First-principles data

Formula  Case  Method  Remark  Quadrupole coupling C_Q of ⁶⁷Zn [MHz]
amorphous InGaZnO4 of low density (4.75 g/cm³)  Zn atom (bonded to 4 O; to 5 O without the defect; 2.50 Å from the defect) at an O vacancy (charge 0; the missing O was bonded to 1 In, 2 Ga and 1 Zn; nearest metals Ga at 1.6 Å, In at 2.1 Å, Ga at 2.2 Å, Zn at 2.5 Å and Ga at 2.9 Å)  HSE06 on r²SCAN geometries  such values missed their lab check; a learned potential made the glass  -24.5